Calculated properties

With r2SCAN meta-GGA, we obtain for gallium replacing boron in hexagonal HfB₂ (site fraction 1/16) a unit-cell parameter a of 3.189 Å, a lattice constant c of 3.509 Å, an average bond length at the dopant site (3 nearest neighbors) of 1.987 Å and a ΔV_atom/V_atom of 4.506 %. Calculations on GaP with DFT (PBE) yield a unit-cell parameter a of 5.510 Å. Experimentally, it has a = 5.45 Å (zincblende, table headed low temperature). With DFT-LDA, we obtain for germanium replacing tin in monoclinic SnSi₅ (space group C2/m, No. 12) (site fraction 1/6) a unit-cell parameter a of 13.05 Å, a cell parameter along the b axis of 3.930 Å, a lattice constant c of 11.14 Å, an average bond length at the dopant site (4 nearest neighbors) of 2.386 Å and a ΔV_atom/V_atom of -1.308 %. Calculations on tin replacing cadmium in trigonal CdZn₂O₃ (space group P3m1, No. 156) (site fraction 1/4) with DFT (PBE) yield a unit-cell parameter a of 3.352 Å, a lattice constant c of 8.510 Å, an average bond length at the dopant site (4 nearest neighbors) of 2.160 Å and a ΔV_atom/V_atom of 0.435 %. With DFT (PBEsol), we obtain for H substituting for N (site 3 of 3) in Hf4ZrN5 (space group C2/m) (1 in 15) a unit-cell parameter a of 5.508 Å, a cell parameter along the b axis of 3.178 Å, a lattice constant c of 13.17 Å, an average bond length at the dopant site (6 nearest neighbors) of 2.273 Å and a ΔV_atom/V_atom of -0.061 %. With r2SCAN meta-GGA, we obtain for Zr substituting for Ti (next to 1 C and 5 N) in Hf3Ti3C2N4 (space group Cm) (1 in 9) a unit-cell parameter a of 10.45 Å, a cell parameter along the b axis of 3.147 Å, a lattice constant c of 8.928 Å, an average bond length at the dopant site (6 nearest neighbors) of 2.256 Å and a ΔV_atom/V_atom of 1.307 %. With DFT (PBE), we obtain for AlN (-1.5% biaxial strain in the (0001) plane) a unit-cell parameter a of 3.082 Å and a lattice constant c of 5.056 Å. As measured, unstrained AlN (P63mc) has a = 3.112, c = 4.982 Å (300 K). With DFT (PBEsol), we obtain for Ga2AlN3 (space group P3m1) a unit-cell parameter a of 3.159 Å and a lattice constant c of 15.39 Å.